Compound; Space group; Method; Lowest intraband plasma frequency over all polarization directions [eV]; Maximum plasma frequency over all directions [eV]; a-axis plasma frequency [eV]; ħω_p,b [eV]; Plasma frequency ωp along c [eV]; Root-mean-square Fermi speed ⟨v_F²⟩^(1/2) [10⁵ m/s]
orthorhombic ZrWSi; #62; DFT (PBEsol); 2.89; 3.69; 3.69; 2.89; 3.14; 4.06
breithauptite (nickel monoantimonide); -; DFT (r2SCAN); 6.26; 6.56; 6.56; 6.56; 6.26; 8.15
orthorhombic Ta3AlC; #63; DFT (r2SCAN); 2.34; 4.11; 4.11; 2.34; 4.09; 4.69
hexagonal YMgIn; #189; DFT (r2SCAN); 1.31; 2.29; 1.31; 1.31; 2.29; 4.70
UZrN2; R-3m; DFT (r2SCAN); 4.28; 4.32; 4.32; 4.32; 4.28; 5.13